Computed values

crystal; symmetry; system; method; remark; result
aluminum; #225; Al-site Y impurity at the 60° dislocation (b = 1/2⟨110⟩), Burgers vector 1/2⟨110⟩, line along ⟨110⟩, glide plane (111), one defect per 8.5 Å of line; PBEsol; the same calculation in r2SCAN missed its lab check; binding energy to the dislocation (positive if they attract) 0.70 eV
F-terminated wurtzite ZnO(10-10) with 11.9 F/nm²; -; ligand transfer F* + Zn(CH3)2 → CH3* + ZnF(CH3), which hands CH3 to a top Zn atom (originally bonded to 4 F and 1 O), 1.34 nm² cell; RPBE//r2SCAN+rVV10; "not checked against measurements; other bonds change too; the surface is metastable, as it has a lower form"; "reaction energy (from the separated reactants to the separated products) 0.57 eV; reaction energy (from the separated reactants to the adsorbed products, before desorption) 0.45 eV; desorption energy of the gaseous product 0.12 eV"